Simulation summary

[r2SCAN+rVV10 with HSE06 band edges] Ag2CdGeTe2Se2 in C2, no. 5, aluminum dopant on a germanium site, growth conditions giving the lowest defect formation energy: ΔHf (EF = E_VBM + Eg/2) = 0.66 eV